* hexagonal GaN, B_Ga defect, net spin 1 μB at charge +1 and 0 μB at charge 0: HISS (remark: such values missed their lab check) vertical emission energy if radiative (electron capture at charge +1) 2.09 eV, vertical photoionization energy (hole release from charge +1) 1.97 eV
* β-Si3N4 in #176, Ta_Si defect, net spin 0 μB at charge +1 and 1 μB at charge 0: HSE06 (remark: such energies were too low in their lab check) vertical emission energy if radiative (electron capture at charge +1) 1.97 eV, vertical photoionization energy (electron release from charge 0) 3.45 eV, vertical emission energy if radiative (hole capture at charge 0) 2.31 eV, vertical photoionization energy (hole release from charge +1) 3.80 eV
* α-quartz SiO2 in #154, Vac_Si defect, net spin 1 μB at charge -3 and 0 μB at charge -4, in a metastable form at charge -4: HISS (remark: an unsure charge correction; such values missed their lab check) vertical emission energy if radiative (electron capture at charge -3) 0.95 eV, vertical photoionization energy (hole release from charge -3) 8.02 eV
* diamond cubic Si in Fd-3m, Au on Si's site next to C on Si's site, net spin 0 μB at charge +1 and 1 μB at charge 0: HSE06 (remark: such energies were too low in their lab check) vertical emission energy if radiative (electron capture at charge +1) 0.78 eV, vertical photoionization energy (electron release from charge 0) 0.98 eV, vertical emission energy if radiative (hole capture at charge 0) 0.16 eV, vertical photoionization energy (hole release from charge +1) 0.37 eV
* monoclinic HfO2 in #14, Ag_i defect, net spin 0 μB at charge +3 and 1 μB at charge +2: DD-r2SCAN (remark: such values missed their lab check) vertical emission energy if radiative (electron capture at charge +3) 3.93 eV, vertical photoionization energy (electron release from charge +2) 6.24 eV
* InGaZnO4 in #10, Vac_Ga defect, with its cations ordered, net spin 0 μB at charge -1 and 1 μB at charge -2, in a metastable form at charge -1: HISS (remark: one charge is never the lowest (negative U); the same atoms are lower as another defect; a lower electronic state was found; one charge would lose its carrier to a band; such values missed their lab check) vertical emission energy if radiative (electron capture at charge -1) 3.39 eV, vertical photoionization energy (hole release from charge -1) 0.65 eV
* 4H-SiC, Cd_Si defect, on the hexagonal site of Si, net spin 2 μB at charge 0 and 1 μB at charge -1: HISS (remark: such values missed their lab check) vertical emission energy if radiative (electron capture at charge 0) 2.13 eV, vertical photoionization energy (electron release from charge -1) 2.87 eV, vertical emission energy if radiative (hole capture at charge -1) 0.81 eV, vertical photoionization energy (hole release from charge 0) 1.55 eV
* wurtzite ZnO in #186, Vac_O-Vac_O complex, net spin 1 μB at charge +3 and 0 μB at charge +2: HSE06 (remark: one charge is never the lowest (negative U); the pair isn't bound at some charges; such energies were too low in their lab check) vertical emission energy if radiative (electron capture at charge +3) 1.07 eV, vertical photoionization energy (hole release from charge +3) 1.48 eV